Simulation summary

r2SCAN+rVV10 run on 1-dimethylamino-2-propanol adsorbed on α-cristobalite SiO2(101) with 4.9 single silanols per nm², coverage 0.61 per nm², intact finished: min. d(H···N), H-bond with surface O-H as the donor = 1.56 angstrom, largest C-O bond length change, adsorbed minus free molecule = 0.018 angstrom, largest C-N bond length change, adsorbed minus free molecule = 0.014 angstrom